Simulation summary

## [Ta(C2H2O3)(OH)3(H2O)](aq), distorted octahedral, singlet, ligand bound by 1 alcohol O and 1 carboxyl O; ligand, in any protonation state: glycolate
B3LYP-D4/C-PCM with no outer waters results
bond length from Ta to the ligand's alcohol O: 1.950 Å
bond length from Ta to the ligand's carboxyl O: 2.123 Å
shortest bond length from Ta to hydroxide: 1.915 Å
longest bond length from Ta to hydroxide: 1.930 Å
bond length from Ta to water: 2.299 Å